Simulation summary

crystal & space group & system & functional & remark & specific surface energy [J/m2] & expt. \\
\hline
NiFe$_{3}$ & Cmmm & (010) face, t$_{film}$ = 7.8 Å & PBEsol & - & 2.60 & - \\
ordered AlP$_{0.25}$As$_{0.75}$ & Cm & (010) face, t$_{film}$ = 9.9 Å & r2SCAN & - & 0.81 & - \\
TiRuO4 & Cmmm & (100) surface, 9.7 Å film & SevenNet-l3i5 (machine-learned potential) & - & 1.05 & - \\
AgNaO & F$\bar{4}$3m & (110) face, t$_{film}$ = 10.1 Å & r2SCAN & doubtful: it includes the strain energy of another functional's geometry & 0.36 & - \\
Ta$_{2}$Se & P4/nmm & (100) face, t$_{film}$ = 5.0 Å & PBEsol & - & 2.00 & - \\
ZrO2 & P42/nmc & (100) surface, 9.0 Å film & PBEsol & - & 1.52 & ZrO2 (tetragonal, P42/nmc): mean surface energy 0.9 J/m² (nanostructure, surface enthalpy, nanocrystalline samples, area from XRD crystallite size, oxide melt solution calorimetry) \\
TaAgO$_{3}$ & R$\bar{3}$c & (11$\bar{2}$0) face, t$_{film}$ = 10.9 Å & LDA & doubtful: it includes the strain energy of another functional's geometry & 1.30 & - \\
NiPdCoMn & Pmm2 & (110) face, t$_{film}$ = 8.6 Å & PBE & - & 1.60 & - \\
In$_{2}$O$_{3}$ & C2/m & (100) face, t$_{film}$ = 17.4 Å & PBE & doubtful: it includes the strain energy of another functional's geometry & 0.65 & - \\
Ge$_{2}$SiC & P3m1 & (11$\bar{2}$0) face, t$_{film}$ = 3.5 Å & r2SCAN+rVV10 & doubtful: it includes the strain energy of another functional's geometry & 0.77 & - \\
Sc4InN5 & C2/m & (100) surface, 18.4 Å film & r2SCAN+D3(BJ) & - & 3.83 & - \\
InGaN2 & Pmc21 & (010) surface, 11.8 Å film & PBEsol & doubtful: it includes the strain energy of another functional's geometry & 1.50 & - \\
ordered ZrSi$_{0.5}$Ge$_{0.5}$ & P2$_{1}$/m & (010) face, t$_{film}$ = 3.9 Å & LDA & doubtful: it includes the strain energy of another functional's geometry & 2.10 & - \\
CrTiN$_{2}$ & P4/mmm & (110) face, t$_{film}$ = 4.2 Å & PET-OMat-S (machine-learned potential) & - & 0.94 & - \\
D011 Al$_{3}$Ni & - & (010) face, t$_{film}$ = 11.0 Å & EAM (force field) & - & 1.44 & - \\
Al$_{4}$CuRh & I422 & (100) face, t$_{film}$ = 9.0 Å & PET-OMAD-S (machine-learned potential) & - & 1.67 & - \\
Ga4AlAs5 & Cm & (11-20) surface, 4.0 Å film & SevenNet-0+D3(BJ) (machine-learned potential) & - & 0.67 & - \\
wurtzite ZnS & - & (10$\bar{1}$0) face, t$_{film}$ = 6.6 Å & PET-MAD-S 1.6+D3(BJ) (machine-learned potential) & - & 0.64 & - \\
NiPt$_{2}$Fe & Pmmm & (110) face, t$_{film}$ = 8.6 Å & optB88-vdW & doubtful: it includes the strain energy of another functional's geometry & 2.05 & - \\
HfSi & P6$_{3}$/mmc & (10$\bar{1}$0) face, t$_{film}$ = 6.5 Å & PBEsol & doubtful: it includes the strain energy of another functional's geometry & 1.50 & - \\
Pt2Mo-type VNi2 & Immm & (001) surface, 3.8 Å film & WC & doubtful: it includes the strain energy of another functional's geometry & 3.09 & - \\
rock-salt LiH & - & (110) face, t$_{film}$ = 8.5 Å & WC & doubtful: it includes the strain energy of another functional's geometry & 0.79 & - \\
In$_{4}$NPAs$_{2}$ & Cm & (010) face, t$_{film}$ = 6.2 Å & PET-OMat-S (machine-learned potential) & - & 0.52 & - \\
NbAs$_{2}$ & C2/m & (100) face, t$_{film}$ = 16.3 Å & PET-MAD-S 1.6 (machine-learned potential) & - & 1.50 & - \\